DFT results

compound & space group & case & theory & result \\
\hline
Mn$_5$Rh intermetallic & Amm2 & - & WC & density of states within about 0.2 eV of the Fermi energy 1.218 states/eV per atom \\
Cu$_2$CoAl$_3$ intermetallic & P4/mmm & - & r²SCAN & density of states within about 0.2 eV of the Fermi energy 0.157 states/eV per atom; DOS spin polarization near E$_F$ 27.86 %; maximum local spin moment 0.880 Bohr magnetons \\
strontium niobium oxide SrNb$_2$O$_6$ & P$\bar{3}$1m & biaxial ε$_∥$ = -1.6%, (0001) plane & vdW-DF2 & effective mass of electrons 1.45 mₑ \\
molybdenum germanide MoGe & Pnma & - & BLYP & density of states within about 0.2 eV of the Fermi energy 0.348 states/eV per atom \\
Sc2VAsO8 & Amm2 & +2.25% biaxial strain in the (001) plane & HSE06 & mean atomic volume 13.3 Å^3/atom \\
ordered In$_{0.5}$Al$_{0.25}$Ga$_{0.25}$P$_{0.5}$As$_{0.5}$ & P2 & - & B3LYP & theoretical bandgap 1.86 eV \\
S$_2$Si & I$\bar{4}$2d & at a pressure of 6 GPa & r²SCAN & theoretical min. direct gap 2.829 eV \\
Al$_3$As$_2$P & I$\bar{4}$m2 & - & PBEsol & hole eff. mass (directional harmonic avg.) 0.268 mₑ; isotropic shear modulus μ (Hill approximation) 41.41 GPa; Hill Young's modulus E$_H$ 105.3 GPa; elastic modulus C$_{11}$ 140.7 GPa; elastic modulus C$_{12}$ 32.37 GPa \\